{"compound": "FeIr3Sn4", "space_group": "R3", "method": "BLYP", "remark": "not the ground state", "DOS at EF [states/eV per atom]": 0.588, "electron spin polarization in an energy window around EF [%]": -68.11, "largest on-site spin moment [Bohr magnetons]": 1.597}
{"compound": "Cr2I2OS", "space_group": "No. 25", "method": "TPSS", "theoretical VBM–CBM gap [eV]": 0.36}